DFT results

compound & symmetry & case & functional & E$_{vac}$ − E$_F$ [eV] \\
\hline
Sr$_2$Th$_3$Si$_3$C(11$\bar{2}$0) slab & P6$_3$/mcm, no. 193 & - & r²SCAN & 3.38 \\
ordered Hf$_{0.8}$Ti$_{0.2}$N(100) slab & I4/m, no. 87 & - & r²SCAN & 2.73 \\
Nb$_4$FeGa(110) slab & P4/mcc, no. 124 & - & r²SCAN & 3.20 \\
Ti$_3$ON$_3$(111) slab & Pm$\bar{3}$m, no. 221 & - & r2SCAN+rVV10 & 3.10 \\
Ti2Re & P-3m1 & (11-20) surface & r²SCAN & 4.50 \\
Zr$_2$NbSi$_2$(201) slab & P4/mbm, no. 127 & - & r²SCAN & 4.14 \\
ordered NiGa$_{0.5}$Al$_{0.5}$(110) slab & Fm$\bar{3}$m, no. 225 & no spin & r²SCAN & 4.84 \\
LiTa$_3$C$_2$S$_2$(0001) slab & R$\bar{3}$m, no. 166 & - & r²SCAN & 1.54 \\